First-principles data

We ran r2SCAN on TiHfSi2As2 [P4mm] and found that its average Bader volume of Hf is 13.2 Å³, its average Bader volume of Ti is 9.9 Å³, its average Bader volume of Si is 17.1 Å³ and its average Bader volume of As is 21.4 Å³.